Relaxed structures from a DFT study of a free-standing (101) film of 6 cation layers cut from tetragonal (P42/nmc) HfO2; indexed on a 3.6 × 3.6 × 5.2 Å cell, with 2 H2O taken up on each face, doped with 2 Gd for Hf and 1 O vacancy per 45 Å² cell

They can include metastable forms, forms that only their symmetry keeps from distorting, and reference structures, such as a clean host or a free molecule. Many lattices were held, and may come from another functional. Learned potentials proposed many of the starting structures, and made any amorphous part.

A film (2 Gd, 8 H, 22 Hf and 51 O atoms), relaxed in r2SCAN+rVV10:
83
Lattice="7.1306 0 0 3.5653 6.2695 0 0 0 34.4" pbc="T T F"
H 1.752 1.495 7.013
H 4.984 0.418 7.335
O 5.66 0.932 7.786
O 2.127 1.839 7.826
H 6.929 0.056 8.055
H 1.852 3.25 8.241
O 4.114 5.865 8.551
O 8.865 4.085 8.828
O 5.176 3.44 9.148
O 7.166 6.218 9.274
Hf 1.749 0.969 9.641
Hf 5.138 1.377 9.696
Hf 6.953 4.23 9.724
O 7.164 2.06 9.828
Hf 3.524 4.4 9.933
O 3.247 2.297 10.369
O 5.281 5.428 10.75
O 9.406 5.927 10.753
O 7.532 4.013 11.619
O 5.292 1.995 11.925
O 1.507 1.427 12.075
O 3.557 4.243 12.106
Hf 3.343 2.235 12.59
Hf 8.819 5.368 12.629
O 3.514 0.105 12.784
Hf 5.099 5.656 12.782
Hf 7.004 2.43 12.87
O 6.831 0.249 13.41
O 8.867 3.502 13.685
O 5.764 3.968 13.756
O 3.941 2.047 14.586
O 1.713 0.06 14.902
O 7.088 2.279 15.036
O 8.604 5.752 15.041
Hf 6.882 0.282 15.591
Hf 5.211 3.374 15.627
Hf 8.641 3.691 15.712
Hf 3.412 0.495 15.847
O 3.493 4.426 15.786
O 6.811 4.55 16.354
O 5.308 1.524 16.687
O 2.143 2.013 16.733
O 0.378 0.106 17.564
O 8.804 4.321 17.861
O 3.482 0.331 18.015
O 5.053 3.773 18.004
Hf 6.872 4.606 18.544
Hf 1.629 1.431 18.634
Hf 5.037 1.722 18.714
Hf 3.39 4.783 18.795
O 7.014 2.444 18.998
O 3.247 2.616 19.313
O 9.248 6.266 19.612
O 5.253 5.842 19.659
O 7.428 4.516 20.5
O 5.131 2.085 20.942
O 1.609 1.794 21.008
O 3.439 4.618 20.958
Hf 3.316 2.688 21.618
Hf 6.97 2.79 21.648
Hf 8.786 5.823 21.556
Hf 5.064 5.957 21.692
O 3.443 0.421 22.242
O 6.892 0.64 22.156
O 8.647 3.955 22.511
O 5.591 4.139 22.45
O 3.425 2.732 23.668
O 7.082 2.544 23.859
O 9.051 5.938 24.043
O 4.984 6.081 24.07
Hf 8.737 3.867 24.54
Gd 3.472 0.618 24.574
Gd 5.234 3.863 24.637
Hf 6.984 0.784 24.801
O 7.157 4.744 25.433
O 1.694 1.97 25.695
O 5.162 1.795 25.761
O 3.234 4.263 25.819
H 3.192 5.005 26.465
H 1.815 2.199 26.621
H 5.408 1.579 26.67
O 6.971 0.345 26.848
H 0.631 0.399 27.387

A film (2 Gd, 8 H, 22 Hf and 51 O atoms), relaxed in r2SCAN+rVV10:
83
Lattice="7.1306 0 0 3.5653 6.2695 0 0 0 34.1" pbc="T T F"
H 1.755 1.484 7.025
H 4.986 0.396 7.344
O 5.661 0.914 7.792
O 2.13 1.828 7.838
H 6.928 0.044 8.064
H 1.854 3.236 8.25
O 4.114 5.853 8.561
O 8.865 4.074 8.834
O 5.173 3.426 9.149
O 7.167 6.205 9.283
Hf 1.748 0.954 9.652
Hf 5.138 1.363 9.701
Hf 6.951 4.216 9.726
O 7.163 2.048 9.829
Hf 3.523 4.387 9.939
O 3.246 2.285 10.375
O 5.283 5.407 10.755
O 9.41 5.916 10.762
O 7.538 3.995 11.621
O 5.293 1.992 11.924
O 1.504 1.407 12.068
O 3.558 4.228 12.117
Hf 3.342 2.217 12.588
Hf 8.818 5.345 12.635
O 3.516 0.09 12.772
Hf 5.102 5.639 12.786
Hf 7.006 2.414 12.871
O 6.83 0.239 13.41
O 8.87 3.47 13.686
O 5.78 3.959 13.763
O 3.96 2.019 14.578
O 1.719 0.064 14.899
O 7.094 2.262 15.045
O 8.596 5.723 15.018
Hf 6.876 0.257 15.574
Hf 5.212 3.344 15.625
Hf 8.646 3.673 15.713
O 3.499 4.41 15.73
Hf 3.423 0.476 15.845
O 6.806 4.536 16.359
O 5.314 1.48 16.676
O 2.181 2.011 16.74
O 0.398 0.048 17.553
O 8.832 4.386 17.843
O 3.505 0.312 18.024
O 5.008 3.74 17.974
Hf 6.856 4.563 18.519
Hf 1.626 1.364 18.609
Hf 5.061 1.703 18.706
O 7.04 2.44 18.76
Hf 3.398 4.779 18.806
O 3.215 2.59 19.331
O 5.735 0.031 19.705
O 5.304 5.764 19.654
O 7.474 4.415 20.482
O 1.475 1.696 20.905
O 5.2 2.321 20.855
O 3.504 4.612 21.004
Hf 3.246 2.607 21.478
Hf 8.753 5.633 21.588
Hf 6.968 2.767 21.742
Hf 5.041 5.956 21.703
O 3.467 0.509 22.085
O 6.812 0.596 22.303
O 8.782 3.736 22.43
O 5.79 4.266 22.571
O 3.586 2.658 23.58
O 8.705 5.825 23.816
O 7.093 2.531 23.939
O 1.591 0.061 23.975
Hf 3.523 0.755 24.397
Hf 6.758 0.608 24.547
Gd 5.288 3.761 24.645
Gd 8.861 3.67 24.653
O 5.151 1.582 25.393
O 3.445 4.846 25.61
O 7.034 5.019 25.7
O 2.515 1.863 25.863
H 1.74 1.456 26.333
H 3.634 5.388 26.407
O 7.429 0.848 26.575
H 7 5.253 26.632
H 6.743 1.297 27.075

A film (2 Gd, 8 H, 22 Hf and 51 O atoms), relaxed in r2SCAN+rVV10:
83
Lattice="7.1306 0 0 3.5653 6.2695 0 0 0 34.5" pbc="T T F"
H 1.747 1.461 7.011
H 4.974 0.372 7.332
O 5.649 0.892 7.778
O 2.118 1.806 7.825
H 6.917 0.022 8.05
H 1.841 3.215 8.238
O 4.103 5.831 8.547
O 8.852 4.052 8.822
O 5.161 3.404 9.136
O 7.155 6.183 9.271
Hf 1.736 0.932 9.639
Hf 5.126 1.342 9.687
Hf 6.939 4.193 9.714
O 7.151 2.026 9.816
Hf 3.511 4.365 9.925
O 3.234 2.264 10.362
O 5.271 5.386 10.742
O 9.398 5.894 10.749
O 7.526 3.974 11.608
O 5.281 1.968 11.91
O 1.494 1.386 12.056
O 3.546 4.207 12.102
Hf 3.331 2.196 12.576
Hf 8.808 5.326 12.621
O 3.504 0.069 12.765
Hf 5.089 5.617 12.773
Hf 6.994 2.391 12.857
O 6.819 0.216 13.398
O 8.859 3.452 13.671
O 5.765 3.934 13.748
O 3.945 2 14.568
O 1.707 0.033 14.888
O 7.082 2.239 15.028
O 8.59 5.704 15.013
Hf 6.869 0.237 15.571
Hf 5.202 3.326 15.613
Hf 8.633 3.65 15.696
O 3.487 4.385 15.735
Hf 3.411 0.451 15.83
O 6.799 4.508 16.345
O 5.302 1.47 16.671
O 2.156 1.979 16.719
O 0.378 0.037 17.545
O 8.812 4.324 17.829
O 3.485 0.287 18.002
O 5.019 3.725 17.977
Hf 6.859 4.549 18.519
Hf 1.626 1.367 18.597
Hf 5.033 1.685 18.702
Hf 3.382 4.743 18.788
O 7.025 2.401 18.856
O 3.213 2.57 19.318
O 5.27 5.775 19.64
O 9.239 6.242 19.648
O 7.463 4.414 20.471
O 5.165 2.251 20.858
O 1.568 1.716 20.98
O 3.479 4.579 20.975
Hf 3.296 2.622 21.577
Hf 8.765 5.682 21.56
Hf 6.977 2.727 21.682
Hf 5.012 5.946 21.667
O 6.813 0.607 22.115
O 3.463 0.427 22.178
O 8.715 3.83 22.503
O 5.743 4.204 22.512
O 3.661 2.734 23.624
O 6.94 2.483 23.889
O 4.922 6.017 23.966
O 9.008 5.982 24.15
Gd 3.444 0.603 24.536
Hf 5.326 3.865 24.473
Gd 8.816 3.803 24.697
Hf 6.973 0.733 24.877
O 6.869 4.741 25.417
O 5.197 1.967 25.701
O 1.759 1.732 25.786
O 3.704 4.325 25.776
H 3.759 4.992 26.493
H 5.095 2.194 26.628
H 1.537 1.512 26.701
O 7.047 0.359 26.931
H 6.269 0.381 27.489

A film (2 Gd, 8 H, 22 Hf and 51 O atoms), relaxed in r2SCAN+rVV10:
83
Lattice="7.1306 0 0 3.5653 6.2695 0 0 0 34" pbc="T T F"
H 1.503 1.599 6.983
H 4.957 0.647 7.242
O 5.628 1.122 7.741
O 1.931 1.968 7.757
H 6.884 0.211 7.993
H 8.873 3.364 8.154
O 4.058 6.021 8.497
O 8.79 4.197 8.756
O 5.172 3.578 9.102
O 3.528 0.114 9.188
Hf 1.696 1.128 9.613
Hf 5.078 1.506 9.656
Hf 6.911 4.415 9.672
Hf 3.465 4.531 9.847
O 7.099 2.192 10.011
O 3.225 2.438 10.264
O 9.302 6.002 10.633
O 5.211 5.595 10.676
O 7.358 4.284 11.6
O 5.181 1.847 11.942
O 1.593 1.541 12.044
O 3.495 4.356 11.97
Hf 3.329 2.422 12.604
Hf 8.805 5.584 12.585
Hf 6.984 2.521 12.678
Hf 5.116 5.695 12.722
O 3.46 0.198 13.141
O 6.921 0.31 13.29
O 8.785 3.715 13.539
O 5.547 3.88 13.555
O 3.583 2.351 14.639
O 7.072 2.345 14.756
O 8.77 5.85 14.997
O 5.211 5.948 14.971
Hf 3.446 0.498 15.568
Hf 6.964 0.476 15.58
Hf 5.249 3.61 15.581
Hf 8.76 3.628 15.596
O 3.454 4.469 16.16
O 7.002 4.486 16.227
O 5.278 1.732 16.434
O 1.765 1.754 16.446
O 3.518 0.337 17.606
O 7.062 0.341 17.653
O 5.226 3.842 17.929
O 8.803 3.817 17.916
Hf 5.227 1.514 18.495
Hf 1.663 1.583 18.498
Hf 3.438 4.713 18.488
Hf 7.019 4.741 18.547
O 3.454 2.427 19.134
O 7.005 2.456 19.141
O 8.788 5.9 19.305
O 5.374 5.987 19.333
O 3.506 4.576 20.556
O 5.224 1.703 20.723
O 1.649 1.896 20.848
O 7.086 4.517 20.772
Hf 3.49 2.657 21.319
Hf 6.9 2.573 21.392
Gd 8.858 5.725 21.585
Gd 5.267 5.83 21.555
O 7.005 0.666 22.323
O 5.15 3.604 22.405
O 3.509 0.739 22.568
O 2.404 3.691 22.745
O 7.213 2.828 23.609
O 5.095 5.82 24.024
O 9.028 5.8 24.182
Hf 7.07 0.89 24.388
Hf 5.414 3.81 24.392
Hf 3.513 0.454 24.621
Hf 8.851 3.765 24.573
O 5.065 1.886 24.767
O 1.961 1.79 25.141
O 7.053 4.682 25.292
O 3.617 4.035 25.583
H 3.571 4.932 26.01
O 6.851 0.308 26.406
H 5.11 0.503 26.838
O 4.124 0.64 26.863
H 0.401 0.604 27.017
H 4.033 1.594 26.994

A film (2 Gd, 8 H, 22 Hf and 51 O atoms), relaxed in r2SCAN+rVV10:
83
Lattice="7.1306 0 0 3.5653 6.2695 0 0 0 34.2" pbc="T T F"
H 1.49 1.604 7.022
H 4.948 0.652 7.28
O 5.619 1.127 7.779
O 1.92 1.973 7.796
H 6.875 0.216 8.032
H 8.863 3.369 8.192
O 4.049 6.026 8.536
O 8.78 4.203 8.793
O 5.163 3.583 9.139
O 3.518 0.119 9.227
Hf 1.686 1.134 9.651
Hf 5.068 1.511 9.695
Hf 6.901 4.421 9.711
Hf 3.456 4.536 9.885
O 7.09 2.197 10.053
O 3.215 2.443 10.3
O 5.202 5.6 10.714
O 9.293 6.007 10.671
O 7.347 4.291 11.639
O 5.172 1.851 11.98
O 3.485 4.36 12.008
O 1.585 1.545 12.081
Hf 3.321 2.427 12.642
Hf 8.796 5.588 12.624
Hf 6.976 2.525 12.714
Hf 5.108 5.699 12.76
O 3.451 0.202 13.18
O 6.913 0.314 13.327
O 8.776 3.719 13.576
O 5.537 3.883 13.591
O 3.571 2.356 14.678
O 7.063 2.348 14.791
O 8.762 5.853 15.032
O 5.203 5.95 15.008
Hf 3.438 0.502 15.603
Hf 6.956 0.479 15.616
Hf 5.241 3.614 15.618
Hf 8.753 3.63 15.634
O 3.447 4.474 16.195
O 6.994 4.488 16.266
O 5.271 1.734 16.469
O 1.753 1.755 16.483
O 3.51 0.341 17.641
O 7.052 0.344 17.692
O 5.216 3.843 17.963
O 8.798 3.821 17.95
Hf 5.22 1.517 18.53
Hf 1.655 1.583 18.536
Hf 3.431 4.715 18.525
Hf 7.01 4.743 18.582
O 3.446 2.429 19.171
O 6.999 2.464 19.174
O 8.775 5.902 19.342
O 5.37 5.986 19.369
O 3.501 4.58 20.592
O 5.221 1.71 20.756
O 7.074 4.519 20.817
O 1.639 1.89 20.879
Hf 6.896 2.576 21.43
Hf 3.481 2.658 21.352
Gd 8.849 5.731 21.62
Gd 5.262 5.828 21.597
O 7 0.667 22.359
O 5.125 3.598 22.455
O 3.506 0.753 22.61
O 2.368 3.691 22.761
O 7.189 2.829 23.646
O 5.099 5.819 24.061
O 9.014 5.802 24.209
Hf 7.071 0.89 24.418
Hf 5.397 3.806 24.441
Hf 8.837 3.767 24.596
Hf 3.519 0.479 24.669
O 5.058 1.882 24.848
O 1.947 1.795 25.157
O 7.037 4.666 25.359
O 3.591 4.058 25.589
H 3.562 4.948 26.028
O 6.887 0.327 26.446
H 5.213 0.522 26.841
O 4.218 0.441 26.878
H 0.443 0.658 27.032
H 7.612 5.809 27.178

A film (2 Gd, 8 H, 22 Hf and 51 O atoms), relaxed in r2SCAN+rVV10:
83
Lattice="7.1306 0 0 3.5653 6.2695 0 0 0 34.1" pbc="T T F"
H 1.565 1.587 6.993
H 5.038 0.656 7.216
O 5.707 1.124 7.722
O 1.997 1.966 7.76
H 6.978 0.208 7.979
H 8.947 3.351 8.147
O 4.145 6.026 8.494
O 8.872 4.185 8.754
O 5.271 3.576 9.092
O 3.607 0.114 9.178
Hf 1.783 1.133 9.624
Hf 5.167 1.499 9.636
Hf 7 4.421 9.675
Hf 3.552 4.525 9.835
O 7.178 2.189 10.051
O 3.334 2.431 10.249
O 9.382 5.991 10.607
O 5.285 5.595 10.663
O 7.414 4.312 11.61
O 3.563 4.349 11.95
O 1.71 1.545 12.027
O 5.265 1.762 11.96
Hf 3.441 2.423 12.606
Hf 8.905 5.624 12.575
Hf 7.071 2.502 12.658
Hf 5.232 5.67 12.708
O 3.536 0.185 13.185
O 7.062 0.298 13.273
O 8.856 3.7 13.498
O 5.598 3.842 13.51
O 3.705 2.338 14.644
O 7.063 2.32 14.746
O 8.888 5.92 14.945
O 5.31 5.865 14.985
Hf 8.885 3.599 15.503
Hf 3.537 0.46 15.575
Hf 7.1 0.45 15.61
Hf 5.345 3.603 15.578
O 3.495 4.482 16.079
O 7.174 4.511 16.117
O 1.827 1.708 16.297
O 5.333 1.699 16.548
O 0.186 0.28 17.748
O 3.383 0.303 17.737
O 5.32 4.168 17.741
O 8.926 3.692 17.812
Hf 1.802 1.665 18.393
Hf 7.165 4.604 18.426
Hf 3.509 4.607 18.484
Hf 5.334 1.379 18.594
O 7.069 2.507 18.905
O 3.653 2.537 18.992
O 8.866 5.706 19.275
O 6.586 4.724 20.318
O 1.828 1.233 20.434
O 3.838 4.903 20.464
O 5.401 1.506 20.662
Gd 7.154 2.689 21.349
Gd 3.567 2.499 21.477
Hf 9.178 5.831 21.503
Hf 5.402 5.751 21.716
O 8.972 3.888 21.999
O 3.76 0.126 22.219
O 7.221 0.498 22.269
O 5.248 3.777 22.446
O 2.983 2.117 23.589
O 7.284 2.678 23.572
O 9.226 5.696 23.877
O 5.349 5.906 23.953
Hf 8.984 3.641 24.325
Hf 5.598 3.751 24.444
Hf 3.823 0.398 24.495
Hf 7.191 0.821 24.494
O 5.358 1.763 24.881
O 7.256 4.646 25.122
O 3.719 3.935 25.368
O 8.36 2.164 25.71
H 3.644 4.785 25.947
H 1.973 1.699 26.193
O 10.591 6.176 26.322
O 3.266 0.809 26.402
H 3.892 1.345 26.896
H 0.289 0.29 27.107

A film (2 Gd, 8 H, 22 Hf and 51 O atoms), relaxed in r2SCAN+rVV10:
83
Lattice="7.1306 0 0 3.5653 6.2695 0 0 0 34.1" pbc="T T F"
H 1.55 1.681 6.991
H 5.091 0.734 7.227
O 5.751 1.213 7.736
O 1.992 2.056 7.754
H 6.996 0.304 7.984
H 8.971 3.457 8.127
O 4.174 6.11 8.482
O 8.895 4.299 8.717
O 5.293 3.664 9.08
O 3.627 0.222 9.18
Hf 1.8 1.216 9.615
Hf 5.178 1.607 9.647
Hf 7.026 4.52 9.64
Hf 3.576 4.626 9.829
O 7.204 2.273 10.073
O 3.322 2.554 10.229
O 9.41 6.082 10.594
O 5.306 5.675 10.668
O 7.484 4.401 11.546
O 5.256 1.912 11.901
O 1.76 1.601 12.025
O 3.593 4.456 11.988
Hf 8.923 5.674 12.548
Hf 3.457 2.518 12.594
Hf 7.116 2.589 12.613
Hf 5.21 5.792 12.729
O 3.592 0.27 13.222
O 7.015 0.462 13.199
O 8.797 3.796 13.495
O 5.714 3.931 13.474
O 3.641 2.618 14.616
O 7.177 2.406 14.76
O 5.154 5.845 14.952
O 9.111 5.771 15.1
Hf 5.393 3.671 15.48
Hf 8.978 3.701 15.547
Gd 3.585 0.501 15.612
Hf 7.133 0.613 15.712
O 7.107 4.492 16.348
O 1.822 1.785 16.451
O 5.4 1.802 16.494
O 3.669 4.346 16.456
O 7.338 0.378 17.876
O 8.913 3.79 17.892
O 3.319 0.349 18.124
O 5.367 3.998 18.356
Hf 1.844 1.746 18.478
Hf 3.506 4.699 18.579
Hf 7.214 4.653 18.644
Gd 5.324 1.65 18.698
O 7.329 2.559 19.352
O 3.419 2.723 19.529
O 8.838 5.7 19.577
O 3.955 5.268 20.535
O 6.713 4.503 20.796
O 1.886 1.325 20.865
O 5.475 1.744 21.062
Hf 7.37 2.568 21.418
Hf 9.255 5.834 21.568
Hf 3.59 2.351 21.682
Hf 5.429 5.707 21.857
O 9.096 3.803 22.013
O 3.824 0.264 22.3
O 7.234 0.602 22.43
O 4.749 3.848 22.673
O 7.166 2.844 23.492
O 2.878 2.076 23.638
O 9.22 5.694 23.951
O 5.364 5.924 24.064
Hf 8.952 3.681 24.348
Hf 7.146 0.894 24.518
Hf 5.5 3.797 24.54
Hf 3.801 0.386 24.575
O 5.33 1.792 24.927
O 7.236 4.659 25.202
O 3.632 3.913 25.482
O 8.28 2.211 25.707
H 3.556 4.805 26.015
H 1.911 1.734 26.173
O 10.572 6.188 26.332
O 3.191 0.899 26.445
H 3.776 1.505 26.909
H 0.307 0.28 27.109

A film (2 Gd, 8 H, 22 Hf and 51 O atoms), relaxed in r2SCAN+rVV10:
83
Lattice="7.1306 0 0 3.5653 6.2695 0 0 0 34.1" pbc="T T F"
H 1.73 1.683 6.992
H 5.049 0.567 7.264
O 5.715 1.089 7.721
O 2.153 2.015 7.786
H 6.958 0.248 7.996
H 9.013 3.41 8.183
O 4.149 6.049 8.493
O 8.892 4.27 8.746
O 5.209 3.613 9.059
O 3.637 0.134 9.24
Hf 1.779 1.129 9.607
Hf 5.177 1.555 9.631
Hf 6.983 4.399 9.654
O 7.201 2.242 9.772
Hf 3.548 4.587 9.848
O 3.272 2.498 10.275
O 5.33 5.559 10.693
O 9.432 6.085 10.705
O 7.566 4.201 11.557
O 5.311 2.167 11.801
O 1.577 1.528 11.95
O 3.579 4.418 12.071
Hf 3.373 2.41 12.466
Hf 8.87 5.458 12.606
Hf 5.106 5.783 12.735
Hf 7.032 2.568 12.8
O 3.547 0.266 13.051
O 6.855 0.463 13.289
O 8.899 3.541 13.59
O 5.878 4.102 13.669
O 4.051 2.365 14.385
O 1.626 0.012 14.836
O 8.811 5.712 14.844
O 7.14 2.395 15.04
Hf 3.518 0.578 15.333
Hf 6.898 0.393 15.571
Hf 5.324 3.481 15.614
Hf 8.712 3.722 15.687
O 3.543 4.512 16.128
O 6.961 4.764 16.234
O 5.186 1.493 16.398
O 2.378 1.941 16.411
O 7.248 0.38 17.605
O 5.33 3.708 17.789
O 8.772 3.97 17.859
O 3.58 0.253 18.376
Hf 3.55 4.681 18.422
Gd 1.855 1.603 18.559
Gd 5.356 1.496 18.665
Hf 6.947 4.594 18.667
O 7.163 2.595 19.39
O 3.558 2.951 19.628
O 5.049 5.476 19.691
O 9.444 5.703 19.747
O 7.139 4.618 20.876
O 1.859 1.548 21
O 5.421 1.724 21.147
Hf 7.288 2.587 21.421
Hf 5.462 5.797 21.648
Hf 3.583 2.461 21.722
Hf 8.961 5.834 21.651
O 9.213 3.889 22.197
O 7.207 0.344 22.257
O 3.66 0.362 22.341
O 4.919 3.965 22.483
O 7.21 2.743 23.473
O 3.034 2.215 23.742
O 9.102 5.797 23.995
O 5.328 6.031 24.131
Hf 8.951 3.724 24.381
Hf 7.125 0.867 24.484
Hf 5.472 3.84 24.461
Hf 3.743 0.469 24.674
O 5.331 1.878 24.954
O 7.177 4.649 25.151
O 3.642 4.07 25.441
O 8.285 2.213 25.694
H 3.562 4.942 26.015
H 1.872 1.773 26.225
O 6.899 0.017 26.358
O 3.213 0.888 26.565
H 7.343 0.416 27.108
H 3.829 1.392 27.103

A film (2 Gd, 8 H, 22 Hf and 51 O atoms), relaxed in r2SCAN+rVV10:
83
Lattice="7.1306 0 0 3.5653 6.2695 0 0 0 34.1" pbc="T T F"
H 1.381 1.771 6.996
H 5.116 0.647 7.181
O 5.738 1.175 7.689
O 1.87 2.112 7.748
H 6.935 0.327 7.949
H 8.908 3.51 8.087
O 4.132 6.114 8.432
O 8.825 4.397 8.621
O 5.206 3.644 8.943
O 3.563 0.255 9.134
Hf 6.937 4.528 9.516
Hf 1.742 1.173 9.579
Hf 5.075 1.636 9.583
Hf 3.494 4.653 9.779
O 7.13 2.341 10.03
O 3.195 2.622 10.133
O 5.285 5.54 10.595
O 9.48 6.172 10.611
O 7.589 4.445 11.384
O 5.118 2.04 11.702
O 1.701 1.469 11.769
O 3.517 4.467 12.082
Hf 7.044 2.571 12.221
Hf 3.32 2.448 12.529
Hf 8.889 5.568 12.579
Hf 5.157 5.759 12.681
O 3.546 0.293 13.025
O 6.998 0.683 13.231
O 8.596 3.454 13.432
O 5.827 3.818 13.399
O 3.601 2.617 14.54
O 9.079 5.651 14.709
O 5.195 5.823 14.751
Gd 3.617 0.447 15.431
Hf 5.315 3.69 15.443
Hf 9.017 3.67 15.559
Hf 7.116 0.345 15.655
O 7.139 4.347 15.818
O 5.63 1.749 15.998
O 1.586 1.726 16.231
O 3.63 4.555 16.212
O 3.541 0.302 17.626
O 7.131 0.298 17.675
O 8.874 4.022 17.661
O 5.398 3.86 17.807
Hf 1.82 1.473 18.426
Gd 5.364 1.591 18.506
Hf 3.559 4.654 18.577
Hf 7.126 4.686 18.63
O 3.401 2.585 19.053
O 7.366 2.524 19.151
O 5.342 5.952 19.361
O 8.862 5.743 19.5
O 6.793 4.426 20.638
O 3.715 4.575 20.627
O 1.923 1.622 20.909
O 5.362 1.819 20.887
Hf 7.299 2.57 21.382
Hf 5.398 5.766 21.515
Hf 9.06 5.84 21.516
Hf 3.588 2.682 21.552
O 7.186 0.49 22.097
O 8.92 3.9 22.118
O 3.696 0.179 22.206
O 5.028 3.945 22.563
O 7.207 2.686 23.44
O 3.099 2.269 23.509
O 9.191 5.797 23.882
O 5.313 6.077 24.016
Hf 8.939 3.727 24.277
Hf 3.772 0.477 24.457
Hf 7.15 0.868 24.483
Hf 5.489 3.83 24.469
O 5.322 1.859 24.924
O 7.219 4.691 25.03
O 3.62 4.051 25.388
O 8.338 2.241 25.62
H 3.545 4.897 25.975
H 1.951 1.777 26.118
O 6.966 0.024 26.344
O 3.195 0.872 26.367
H 3.852 1.353 26.877
H 0.284 0.399 27.104

A film (2 Gd, 8 H, 22 Hf and 51 O atoms), relaxed in r2SCAN+rVV10:
83
Lattice="7.1306 0 0 3.5653 6.2695 0 0 0 34" pbc="T T F"
H 1.456 1.796 6.995
H 5.189 0.7 7.183
O 5.81 1.229 7.691
O 1.924 2.152 7.752
H 7.015 0.373 7.944
H 8.973 3.551 8.074
O 4.212 6.158 8.421
O 8.896 4.438 8.608
O 5.276 3.689 8.946
O 3.628 0.309 9.123
Hf 7.006 4.584 9.502
Hf 1.802 1.224 9.587
Hf 5.149 1.678 9.583
Hf 3.568 4.7 9.766
O 7.194 2.386 10.055
O 3.265 2.662 10.14
O 5.355 5.606 10.599
O 9.542 6.215 10.568
O 7.657 4.498 11.356
O 5.188 2.056 11.732
O 1.761 1.515 11.799
O 3.595 4.516 12.04
Hf 7.104 2.634 12.253
Hf 3.378 2.512 12.499
Hf 8.955 5.61 12.54
Hf 5.198 5.807 12.7
O 3.606 0.343 13.133
O 7.005 0.659 13.192
O 5.946 3.98 13.339
O 8.722 3.568 13.368
O 3.643 2.585 14.5
O 9.03 5.664 14.67
O 5.259 6.031 14.824
Hf 3.644 0.475 15.312
O 7.38 2.39 15.393
Hf 9.024 3.57 15.508
Hf 7.01 0.408 15.619
Gd 5.479 3.66 15.564
O 3.519 4.63 16.309
O 7.268 4.952 16.347
O 5.226 1.331 16.352
O 2.53 1.704 16.533
O 0.288 0.401 17.737
O 8.887 3.675 17.747
O 5.377 3.835 17.977
Hf 1.853 1.665 18.448
Hf 3.508 4.647 18.453
Gd 5.274 1.536 18.594
Hf 7.201 4.571 18.557
O 3.201 0.234 18.663
O 7.288 2.506 19.261
O 8.939 5.562 19.419
O 3.464 2.783 19.459
O 4.041 5.313 20.349
O 6.722 4.437 20.698
O 1.886 1.377 20.825
O 5.472 1.664 20.93
Hf 7.351 2.535 21.327
Hf 9.276 5.789 21.437
Hf 3.61 2.326 21.587
Hf 5.462 5.702 21.726
O 9.118 3.793 21.931
O 3.847 0.218 22.178
O 7.232 0.537 22.323
O 4.785 3.829 22.535
O 7.188 2.792 23.392
O 2.926 2.055 23.541
O 9.227 5.667 23.871
O 5.386 5.903 23.945
Hf 8.969 3.65 24.241
Hf 7.16 0.852 24.417
Hf 5.513 3.767 24.418
Hf 3.819 0.353 24.475
O 5.349 1.767 24.824
O 7.242 4.618 25.088
O 3.654 3.892 25.367
O 8.309 2.172 25.597
H 3.581 4.778 25.909
H 1.935 1.701 26.068
O 10.598 6.159 26.237
O 3.221 0.853 26.349
H 3.81 1.45 26.818
H 0.35 0.247 27.005
